Q: What does HSE06 give for a Si vacancy close to the SiO2/4H-SiC interface, SiO2 covering both polar faces of the 4H-SiC (z = 3.2 Å on the 4H-SiC side of interface 1 (Si-face (0001) 4H-SiC against SiO2), bonded to 4 C atoms) (remark: one site in one model; a metastable level; the defect moves or rebonds away from this site; this method missed its lab check)?
A: The transition level above valence band of amorphous SiO2 (0/-1) is 3.58 eV and the transition level below conduction band of amorphous SiO2 (0/-1) is 3.89 eV.